Within r²SCAN ΔSCF on r²SCAN+rVV10 geometries, a surface Ta atom (bonded to 5 N, and to 2 C of the adsorbate; 0.6 Å below the adsorbate-free surface's top heavy atom; one of 2 alike) beside intact adsorbed pyridine on distorted form of the adsorbate-free c-TaN(100) surface (surface coverage 0.65 nm⁻²) (remark: its lab check passed, but had no case like this; the thin slab distorts; the surface is metastable, as it has a lower form; the slab is probably too thin, so it may be 0.4 eV off; its calibration, in a metal, may not carry over) is found to have a core-level Ta 4f7/2 binding energy (from the Fermi level, calibrated to one measured line) of 23.91 eV. Within transition-state theory on rev-vdW-DF2//r²SCAN+rVV10, the reaction HfCl4 → HfCl3* + Cl* (dissociative adsorption) on clean aluminum (111) surface (slab model with a 1.10 nm² lateral cell) (remark: r2SCAN+rVV10 missed its lab check on barriers) is found to have a log10 of the rate constant of crossing the barrier in s⁻¹ (from the adsorbed state, 100 °C) of 8.7, a log10 of the rate constant of crossing the barrier in s⁻¹ (from the adsorbed state, 200 °C) of 9.6, a log10 of the rate constant of crossing the barrier in s⁻¹ (from the adsorbed state, 300 °C) of 10.2 and a log10 of the rate constant of crossing the barrier in s⁻¹ (from the adsorbed state, 400 °C) of 10.6.